Calculated properties

Q: What does DFT-LDA give for a neutral Sc vacancy in C1 Sc2 [R-3m, rhombohedral] (supercell of 36 atoms)?
A: The density of states within about 0.4 eV of the Fermi level is 0.795 states/eV per atom.

Task: estimate the r2SCAN meta-GGA result for N substituting for O in CrSnO2 [R-3m] (1 in 14).
Answer: density of states within about 0.4 eV of the Fermi level 0.113 states/eV per atom, spin polarisation near the Fermi level 16.50 % and largest spin moment on one atom 2.620 μB

Q: What does r2SCAN meta-GGA give for Ni substituting for Ir (next to 12 Ir) in RuIr7 [Fm-3m] (1 in 28)?
A: The density of states within about 0.4 eV of the Fermi level is 0.940 states/eV per atom.

Q: What does AM05 give for ordered Mg₀.₂₅Cd₀.₇₅O [Pmmm, orthorhombic]?
A: The density of states within about 0.4 eV of the Fermi level is 0.134 states/eV per atom.

Q: What does DFT-LDA give for a neutral Al interstitial in RuAl5 [I4/mcm] (24-atom cell)?
A: The density of states within about 0.4 eV of the Fermi level is 0.406 states/eV per atom.

Q: What does r2SCAN+rVV10 give for a Mn atom occupying a Mo lattice site (next to 4 Mo and 4 Nb) in Mo3 Nb2 Ta1 [Cmmm, orthorhombic] (1 out of 12)?
A: The density of states within about 0.4 eV of the Fermi level is 0.707 states/eV per atom.

Q: What does DFT-LDA give for a neutral Al-on-Ga antisite defect in Al2 Au3 Ga1 [P2₁/m, monoclinic] (supercell of 24 atoms)?
A: The density of states within about 0.4 eV of the Fermi level is 0.269 states/eV per atom.

Task: estimate the HSEsol result for CaPtSi [P213].
Answer: density of states within about 0.4 eV of the Fermi level 0.197 states/eV per atom

Task: estimate the DFT (PBEsol) result for Ag1 Cu1 [R-3m, rhombohedral].
Answer: density of states within about 0.4 eV of the Fermi level 0.304 states/eV per atom

Q: What does SG4 give for a neutral Rh vacancy in B2 La1 N1 Rh2 [I4/mmm, tetragonal] (supercell of 30 atoms)?
A: The density of states within about 0.4 eV of the Fermi level is 0.256 states/eV per atom.

Task: estimate the r2SCAN meta-GGA result for a neutral Ga vacancy (site 3 of 3) in Au1 Ga3 Ni4 [P4/mmm, tetragonal] (supercell of 32 atoms).
Answer: density of states within about 0.4 eV of the Fermi level 0.472 states/eV per atom

Task: estimate the DFT (PBEsol) result for an O atom occupying a N lattice site (site 2 of 4) in N7 Nb1 Ti4 Zr2 [R-3m, rhombohedral] (doped with 4.76% oxygen).
Answer: density of states within about 0.4 eV of the Fermi level 0.392 states/eV per atom

Task: estimate the HISS result for a neutral Ru vacancy (next to 6 Rh and 6 Ru) in Rh7 Ru5 [P2/m, monoclinic] (supercell of 24 atoms).
Answer: density of states within about 0.4 eV of the Fermi level 0.798 states/eV per atom

Task: estimate the AM05 result for Ca1 Ga2 Sn1 [Pnma, orthorhombic].
Answer: density of states within about 0.4 eV of the Fermi level 0.271 states/eV per atom

Q: What does SOGGA give for neutral B at an interstitial site in Ca1 Cu2 Sr2 [P4/mbm, tetragonal] (supercell of 30 atoms)?
A: The density of states within about 0.4 eV of the Fermi level is 0.678 states/eV per atom.

Q: What does SG4 give for a neutral Zn vacancy in Pd1 Sc1 Zn4 [F-43m, cubic] (supercell of 24 atoms) (remark: doubtful)?
A: The density of states within about 0.4 eV of the Fermi level is 0.591 states/eV per atom.